Computed values

According to r2SCAN+rVV10 and r2SCAN, Li2SnSe3 (Cc, #9) has an elastic constant (C11) of 45.0 GPa, an elastic constant (C12) of 22.2 GPa, an elastic constant (C13) of 21.6 GPa, an elastic constant (C22) of 43.5 GPa, an elastic constant (C23) of 20.3 GPa and an elastic constant (C33) of 56.5 GPa.
At the r2SCAN+rVV10 and r2SCAN level, Mg3Te2Se (Cc, #9) shows an elastic constant (C44) of 12.5 GPa, an elastic constant (C55) of 12.4 GPa, an elastic constant (C66) of 16.7 GPa, an elastic constant (C15) of 6.1 GPa, an elastic constant (C25) of -5.9 GPa and an elastic constant (C35) of 0.0 GPa.